The (10-10) surface of Li5Bi (R32) (9.1 Å film) was studied in PBE, where its N(E) within ~0.2 eV of EF equals 0.372 states/eV per atom.
A (001) surface slab of Cu₂Sb (dicopper antimonide) (about 12 Å thick, with As for the outermost Sb) was studied in optB88-vdW, where its N(E) within ~0.2 eV of EF equals 0.437 states/eV per atom.
The (100) surface of WTiO4 (I-4m2) (5.9 Å film) was studied in r2SCAN, where its N(E) within ~0.2 eV of EF equals 0.465 states/eV per atom.
Cu₂Zn(100) surface (#139) (3.9 Å film) was studied in WC, where its N(E) within ~0.2 eV of EF equals 0.352 states/eV per atom.